Simulation summary

MnP-type cobalt monophosphide (011) surface, top layer P, then Co / r2SCAN / outer atoms move out from slab middle (P) -0.07 Å
AlTiN2 (P4/mmm), (100) surface, ending in half a plane of TiN over AlN / r2SCAN / outer atoms move out from slab middle (Ti) -0.21 Å / outer atoms move out from slab middle (N) -0.14 Å
plutonium monosulfide (0001) surface (#166), top layer half a layer of Pu, then S / r2SCAN / outer atoms move out from slab middle (Pu) -0.16 Å
V₄SrCs₂O₁₂ (100) surface (#123), top layer half a layer of CsSr, then 4 O / r2SCAN / outer atoms move out from slab middle (Sr) -0.42 Å / outer atoms move out from slab middle (Cs) -0.47 Å
PtBa₂ (10-110) surface (#166), top layer Ba, then Pt / r2SCAN+rVV10 / outer atoms move out from slab middle (Ba) -0.11 Å
α'-Sr2SiO4 (Pnma), (100) surface, ending in half a plane of Sr2O2 over Sr, O, 2 O, Si, Si, 2 O, O, Sr and Sr2O2 / r2SCAN / outer atoms move out from slab middle (Sr) -0.13 Å / outer atoms move out from slab middle (O) -0.06 Å
Co3ZnGa2 (P4/mmm), (100) surface, ending in half a plane of ZnGa2 over 3 Co / r2SCAN / outer atoms move out from slab middle (Zn) -0.08 Å / outer atoms move out from slab middle (Ga) -0.14 Å
FeVMoO7 (P-1), (010) surface, ending in O over FeO4 / r2SCAN+U / outer atoms move out from slab middle (O) -0.14 Å
Ag₂SiS₃ (110) surface (#36), top layer 2 S, then Si / r2SCAN / outer atoms move out from slab middle (S) 0.08 Å
NaGe₃P₃ (110) surface (#26), top layer P, then Na / r2SCAN / outer atoms move out from slab middle (P) 0.13 Å
ScYN₂ (10-14) surface (#166), top layer ScYN2, then ScYN2 / r2SCAN / outer atoms move out from slab middle (N) -0.09 Å / outer atoms move out from slab middle (Y) 0.03 Å / outer atoms move out from slab middle (Sc) -0.16 Å
BaSF (110) surface (#12), top layer Ba, then F / r2SCAN / outer atoms move out from slab middle (Ba) -0.23 Å